DFT results

HSE06 at r2SCAN's lattice predicts that a vacancy–Be defect pair (VN–BeAl) in wurtzite AlN [P6₃mc] (charge -1, Cs symmetry, atom: the defect's Be, with 3 N as neighbours) has an ωE (stiffest axis, all other atoms clamped) of 670 cm-1.
r2SCAN+rVV10 gives zinc-blende-type GaN alloyed with Sr and Ge at cation fractions of 16.7% and 16.7%, respectively (zero external stress, random alloy modelled by one Ga₃₂Sr₈Ge₈N₄₈ SQS) a volume per cation of 25.10 Å³.